First-principles data

DFT-r2SCAN run on H diffusion along the coincidence interface of Rh(111) with TiN(001), 16:11 coincidence cell, rotation angle 4.3°, TiN strained by 2.4% and -0.8% (remark: this method missed its lab check; an idealized interface) finished: substitutional H energy relative to the most stable H site there = 0.83 eV, relative stability of the H interstitial (energy above the lowest-energy H state there) = 0.00 eV